Computed values

Calculations on the aqueous cleavage of the Si-Si bond of SiH-Si under the dimer of a nine-atom cage cut from Si(100) and capped with H (a cluster model of silicon) by HF (explicit solvation by 3 extra waters, 1 molar etchant, direct channel, not via an adduct) with ωB97M-V/SMD//B3LYP-D4 (remark: this method missed its lab check; no saddle was found, so a constrained structure stands in for it) yield a Gibbs energy of the first transition state relative to the separated reactants (Si-F forms, Si-Si breaks and 2 H transfers, 25 °C) of 114.5 kJ/mol.